First-principles data

Q: What does rev-vdW-DF2 on r²SCAN+rVV10 geometries give for the reaction Sr-O + HF → Sr-F + H-O of one molecule with one Sr-O bond in amorphous SrTiO3 (at one 2.65 Å bond picked as typical, with the attacked Sr bonded to 7 O, and the leaving O to 1 Ti and 3 Sr at angles of 101°, 116° and 125° to the bond) (remark: the same calculation in r2SCAN+rVV10 missed its lab check on reaction energies; a learned potential made the glass; other bonds change too; the search is unsure in glasses with a metal; the molecule falls apart with no barrier)?
A: The reaction energy ΔE referenced to the isolated molecule and the bare glass, negative if favorable is -0.77 eV.

Task: estimate the CCSD(T)//ωB97X-D3(BJ) result for gaseous SiPhF2 (name: difluoro(phenyl)silicon) (remark: not checked against measurements).
Answer: IP_vert 8.37 eV, adiabatic ionisation potential (AIP) 7.08 eV, electron affinity at the fixed neutral geometry 1.22 eV, adiabatic electron affinity 1.91 eV and first VDE of the corresponding monoanion 2.63 eV

Q: What does optB88-vdW on rev-vdW-DF2 geometries give for an ordered monolayer of the phosphonic acid C10H6F17O3P (R-PO(OH)2 → RPO3H* + ½ H2, R = 1H,1H,2H,2H-perfluorodecyl) on bare WC(0001), ending in W (2.28 × 10¹⁴ molecules/cm², 1 per cell) (remark: not checked against measurements; noisy by about 0.05 eV)?
A: The surface work function prior to functionalisation is 5.10 eV.

Task: estimate the transition-state theory on r²SCAN+rVV10 result for a lone Co adatom at a square-microfaceted A step on Ag(111) (remark: this method missed its lab check on barriers; only a scale, as the barrier is under 3 kT).
Answer: per-path rate constant for adatom hopping on the terrace at 25 °C 1.8e+11 s⁻¹, per-path rate constant for adatom hopping on the terrace at 100 °C 3e+11 s⁻¹, per-path rate constant for adatom hopping on the terrace at 250 °C 5.2e+11 s⁻¹ and per-path rate constant for adatom hopping on the terrace at 400 °C 7.1e+11 s⁻¹

Q: What does r²SCAN+rVV10 give for the reaction Si-N + H2 → Si-H + H-N of one molecule with one Si-N bond in non-crystalline Si4O5N2 (pre-reaction complex at a typical Si–N bond (1.74 Å), Si coordinated by 2 O and 2 N, leaving N coordinated by 3 Si, angles to the bond 115° and 126°) (remark: a learned potential made the glass)?
A: The Bader effective charge of the Si being attacked is 3.20 e, the QTAIM charge of the leaving N atom is -2.33 e, the Bader charge q of the attacking H from the incoming molecule is 0.00 e and the AIM charge on the hydrogen atom being transferred is 0.00 e.

Task: estimate the r²SCAN+rVV10 result for the etch step (*Ge)3GeF + H2O(g) + H2O(g) → (*Ge)3Ge(OH) + HF(g) + H2O(g) (H2O replacing F, with a second H2O as the proton's relay) on Ge(111) with one F on each top Ge atom (A = 1.25 nm² per surface cell).
Answer: zero-point energy contribution to the activation energy from the adsorbed state -0.04 eV, difference in zero-point vibrational energy between the transition state and the separated reactants 0.17 eV, zero-point correction to the joint adsorption energy of both molecules before they react 0.20 eV and zero-point correction to ΔEr, non-interacting reactants to non-interacting products -0.02 eV

Task: estimate the HSE06 on r²SCAN geometries result for a Zn atom (bonded to 4 O at 1.88 to 2.12 Å) in amorphous Ga-Zn oxide (Ga:Zn = 1:1) (defect-free, quenched sample 8) (remark: such values missed their lab check; a learned potential made the glass).
Answer: ⁶⁷Zn quadrupolar coupling constant C_Q -27.2 MHz

Q: What does ωB97X-D3(BJ) give for the gas-phase protolysis Nb((CH3)3CN)(N(CH3)2)3 + CH3CH(CH3)OH → Nb(CH3CH(CH3)O)((CH3)3CN)(N(CH3)2)2 + HN(CH3)2?
A: The reacting Nb-N bond length in reactant 1 is 2.00 Å, the Mayer bond order in reactant 1 of the Nb–N bond involved in the reaction is 0.85, the q_Hirshfeld(Nb) in the first reactant is 0.78 e, the H–O bond length (reacting bond, second reactant) is 0.96 Å and the Mayer bond index for the H-O bond that reacts in the second reactant is 0.98.